Calculated properties

Calculations on ScRh4Al3 (Im-3m) with r2SCAN meta-GGA yield a theoretical band-gap energy of 0.00 eV.
Calculations on Li5TaO5 (I-4) with r2SCANh yield a theoretical band-gap energy of 5.39 eV.
With r2SCAN meta-GGA, we obtain for sodium pyrosilicate (Na6Si2O7) (C2) a theoretical band-gap energy of 3.52 eV.
Calculations on Na2HoScO4 (R-3m) with HSE06 hybrid DFT (remark: 4f levels left out) yield a theoretical band-gap energy of 5.88 eV.
With GW (G0W0@r2SCAN), we obtain for CaH(NH2) (P212121) a theoretical band-gap energy of 5.81 eV.
With r2SCAN0, we obtain for AlPO4 (Cc) a theoretical band-gap energy of 8.72 eV. Experiment gives AlPO4 (phase not stated) an optical gap of 8.1 eV.
With HSEsol, we obtain for Mg4CdS5 (I4/mmm) a theoretical band-gap energy of 2.18 eV.
With DD-r2SCANH with spin-orbit coupling, we obtain for BaPbHgF6 (P-6) a theoretical band-gap energy of 6.01 eV.
With GGA-PBEsol, we obtain for Sc4Pt7Ga6 (Im-3m) a theoretical band-gap energy of 0.00 eV.
Calculations on Na4Mg(CN2)3 (Im-3m) with HSE06 hybrid DFT yield a theoretical band-gap energy of 5.01 eV.
With r2SCAN+U+rVV10, we obtain for beta-titanium trichloride (P63/mcm) a theoretical band-gap energy of 1.62 eV.
With r2SCAN meta-GGA, we obtain for CsNaZrF6 (Cmc21) a theoretical band-gap energy of 7.69 eV.
With HSE06 hybrid DFT, we obtain for BaSc2ZrTe6 (P312) a theoretical band-gap energy of 0.85 eV.
Calculations on La4BiO4I (C2/m) with HSE06 hybrid DFT yield a theoretical band-gap energy of 0.17 eV.
With GGA-PBE, we obtain for AuIrF8 (P2/m) a theoretical band-gap energy of 0.00 eV.
Calculations on TlLaSe2 (R-3m) with HSE06 hybrid DFT yield a theoretical band-gap energy of 2.08 eV.